Computed values

crystal; space group; case; method; remark; result
ordered In₀.₅Al₀.₅Se; C2/c, #15; -; derived from a search for surface states (r²SCAN+rVV10); -; bulk bandgap retention at the surface with a semilocal functional 100 %
Nb₂PSe₂; R3̄m, #166; (0001) surface; r2SCAN; -; work function φ 5.55 eV
NaNbO₃; Cc, #9; -; r2SCAN; -; decomposition energy ΔEd (compound minus competing phases) 56 meV atom⁻¹
Bi₃₁GdO₁₆Se₃₂; P1, #1; -; r²SCAN+rVV10; -; "density ρ 8.09 g/cm3; decomposition energy ΔEd (compound minus competing phases) 56 meV atom⁻¹; E_coh per atom 3.48 eV/atom"
MnNi₅O₆; P3₁12, #151; -; r²SCAN+U; -; "density ρ 6.53 g/cm3; decomposition energy ΔEd (compound minus competing phases) 8 meV atom⁻¹"
HfPt₅Sn; P4/mmm, #123; neutral Pt vacancy (VPt); LDA; -; change in total cell magnetization due to one vacancy 0.00 μB
Ga₂NbRh₃; P4/nmm, #129; -; r2SCAN; -; bulk modulus B0 222 GPa
SrPb2NdGaTi3O12; P1; Al on Ti's site; r²SCAN, against HSE06's band edges; 4f levels left out; "deepest defect level measured from the nearest band edge 0.55 eV; depth of the impurity acceptor level above the top of the valence band 0.55 eV"
GaSi₅Ta₃; C2, #5; (001) surface; r2SCAN; -; surface energy γ 2.39 J m-2
CdHf₂N₂Sc; P6₃/mmc, #194; (0001) surface; r2SCAN; -; surface energy γ 1.66 J m-2
RbKCuVTe4; P2/c; (010) surface; r²SCAN+rVV10; -; ionization potential (IP) 4.47 eV
Ge₇Ir₃; Im3̄m, #229; (111) surface; r2SCAN; -; work function φ 4.41 eV
LuAlF6; R-3; (01-12) surface; r2SCAN; -; surface energy γ 0.85 J m-2
C₆ReW₅; P6̄2m, #189; -; r2SCAN; -; formation enthalpy -0.15 eV/atom
B₈Ca₂₃O₂₄PtSb₈; P6̄m2, #187; (101̄3) surface; r2SCAN; may be polar; surface energy γ 0.82 J m-2
Cu₂In₅NiSn; P4/mbm, #127; -; r2SCAN; −1.20 eV and −0.96 eV on other faces; r2SCAN-calculated adsorption energy E_ads for COOH -0.86 eV